Simulation summary

Calculations on iridium-193 Mössbauer spectra of tetragonal TaIr2Zn (I4/mmm) with DFT (r2SCAN) yield a quadrupolar splitting for Ir of 1.69 mm/s, a principal component of the electric field gradient at the iridium site of 11.0 ×10²¹ V/m² and an Ir quadrupolar asymmetry parameter ηQ of 0.00.
With r2SCAN+rVV10, we obtain for Ba8BiP4 (F-43m) a number of 5p electrons per barium atom in filled states of 6.0, a DOS-weighted average of E − E_VBM over occupied Ba 5p states of -13.58 eV, a number of 6s electrons per bismuth atom in filled states of 1.8, a DOS-weighted average of E − E_VBM over occupied Bi 6s states of -9.37 eV, a number of 6p electrons per bismuth atom in filled states of 4.9 and a DOS-weighted average of E − E_VBM over occupied Bi 6p states of -0.72 eV.
With r2SCAN+SOC, we obtain for tetragonal Cr3MnAl2 (P4mm) an orbital moment of Mn for c-axis magnetisation of 0.012 Bohr magnetons and a Mn orbital moment for magnetization along the a axis of 0.011 Bohr magnetons.
With r2SCAN+SOC, we obtain for tetragonal Ni12GaGe3 (P4/mmm) a magnetocrystalline anisotropy constant of 0.042 MJ/m³ and a magnetic anisotropy energy (MAE) of 0.0094 meV per magnetic atom.
With r2SCAN+SOC, we obtain for CsCdMnCl6 (C2) a Mn orbital moment for magnetization along [3 0 −2] of -0.008 Bohr magnetons and a manganese orbital moment m_orb for the [0.89 0 1] spin direction of 0.005 Bohr magnetons.
Calculations on interstitial Ga in MgGaF5 (C2221) (in the growth that favours it most) with r2SCAN with HSE06 band edges (remark: further charges may be stable) yield a defect formation energy ΔHD,q (q = +3, EF = EV) of -13.31 eV and a defect formation energy ΔHD,q (q = +2, EF = EV) of -7.66 eV.
Calculations on Sn (100)/C (0001) (graphite structure) with r2SCAN+rVV10 (remark: this method failed its lab check) yield an interfacial cleavage energy of 0.41 J m⁻² and a metal–substrate work of adhesion Wa (not exceeding 2σ_metal) of 0.41 J m⁻². In experiments on Sn on C (diamond), the work of adhesion is 0.19 J/m² (1273 K, liquid metal, wetting angle).
With DFT (r2SCAN), we obtain for VWCoIr (Pmmm) a principal component of the electric field gradient at the iridium site of 6.11 ×10²¹ V/m² and an Ir quadrupolar asymmetry parameter ηQ of 0.18.
With DFT (r2SCAN), we obtain for monoclinic Y5Fe (C2/m) a principal component of the electric field gradient at the iron site of -3.42 ×10²¹ V/m² and a Fe quadrupolar asymmetry parameter ηQ of 0.96.
Calculations on cubic CuBC4N4 (P-43m) with GW (G₀W₀@r2SCAN) yield a calculated band-gap energy of 5.61 eV.
With DFT (r2SCAN), we obtain for tetragonal CaLa3Bi2 (P-4m2) a Néel temperature TN of 134 K, a molecular-field ordering temperature of 186 K, an asymptotic Curie temperature of 125 K and a minimum spin-wave velocity of 30 km s⁻¹.
With DFT (r2SCAN), we obtain for MgPtZn2 (I4/mmm) a principal component of the electric field gradient at the platinum site of -13.9 ×10²¹ V/m² and a Pt quadrupolar asymmetry parameter ηQ of 0.00.